a-InGaZnO4 obtained at a quenching rate of 3 K ps⁻¹, In atom (neighbours O at 2.03, 2.10, 2.12 and 2.12 Å; nearest metal Zn at 3.00 Å; 2.5 Å from the defect) at an O vacancy with one H 4.1 Å away (charge 0; as H on metal; the missing O was bonded to 1 In, 1 Ga and 1 Zn; the metals nearest to the vacant site are In at 2.2 Å, Zn at 2.3 Å, In at 2.5 Å, Zn at 2.5 Å and Zn at 3.2 Å) by HSE06 on r²SCAN geometries (remark: not checked against measurements; a learned potential made the glass; the structure isn't a minimum in HSE06; it may ionize in a larger cell; this method's Ga and In couplings were 30 to 70% too small in two measured radicals; the isotropic part lacks core polarization; this form is never the stable one in HSE06) => isotropic ¹¹⁵In hyperfine coupling 653 MHz, principal ¹¹⁵In hyperfine value (smallest in size) 642 MHz, principal ¹¹⁵In hyperfine value (middle in size) 645 MHz, principal ¹¹⁵In hyperfine value (largest in size) 673 MHz
amorphous In-Ga-O with In:Ga = 1:2, In atom (neighbours O at 2.08, 2.12, 2.12, 2.17 and 2.33 Å; nearest metal In at 3.18 Å; 2.23 Å from the defect) at an O vacancy with one H 3.7 Å away (charge 0; as H on metal; the missing O was bonded to 3 Ga; the metals nearest to the vacant site are Ga at 1.7 Å, In at 2.2 Å, In at 2.3 Å, In at 3.0 Å and Ga at 3.4 Å) by DFT-r2SCAN (remark: not checked against measurements; a learned potential made the glass; this method's Ga and In couplings were 30 to 70% too small in two measured radicals; the isotropic part lacks core polarization; this form is never the stable one in HSE06) => isotropic ¹¹⁵In hyperfine coupling 372 MHz, principal ¹¹⁵In hyperfine value (smallest in size) 351 MHz, principal ¹¹⁵In hyperfine value (middle in size) 353 MHz, principal ¹¹⁵In hyperfine value (largest in size) 411 MHz
amorphous In-Ga-Zn oxide (In:Ga:Zn = 2:1:2), In atom (neighbours O at 2.07, 2.10 and 2.14 Å; nearest metal Zn at 3.24 Å; 1.65 Å from the defect) with the most spin in its sphere at an O vacancy with one H 3.3 Å away (charge 0; as H on metal; the missing O was bonded to 1 In, 1 Ga and 1 Zn; the metals nearest to the vacant site are In at 1.7 Å, Zn at 2.1 Å, In at 2.2 Å, Ga at 3.4 Å and In at 3.5 Å) by LAK on r²SCAN geometries (remark: not checked against measurements; a learned potential made the glass; the isotropic part lacks core polarization; this form is never the stable one in HSE06) => isotropic ¹¹⁵In hyperfine coupling 4235 MHz, principal ¹¹⁵In hyperfine value (smallest in size) 4131 MHz, principal ¹¹⁵In hyperfine value (middle in size) 4136 MHz, principal ¹¹⁵In hyperfine value (largest in size) 4438 MHz
amorphous In-Zn-O with In:Zn = 1:1, In atom (neighbours O at 2.15, 2.20, 2.20, 2.25, 2.25 and 2.26 Å; nearest metal Zn at 2.99 Å; 5.7 Å from the defect) at an O vacancy holding one H (charge 0; as H on metal; the missing O was bonded to 2 In and 1 Zn; nearest metals Zn at 1.9 Å, In at 2.1 Å, In at 2.9 Å, In at 3.2 Å and In at 3.4 Å) by DFT-r2SCAN (remark: not checked against measurements; a learned potential made the glass; it may ionize in a larger cell; this method's Ga and In couplings were 30 to 70% too small in two measured radicals; the isotropic part lacks core polarization; this form is never the stable one in HSE06) => isotropic ¹¹⁵In hyperfine coupling 79.3 MHz, principal ¹¹⁵In hyperfine value (smallest in size) 78.6 MHz, principal ¹¹⁵In hyperfine value (middle in size) 78.9 MHz, principal ¹¹⁵In hyperfine value (largest in size) 80.4 MHz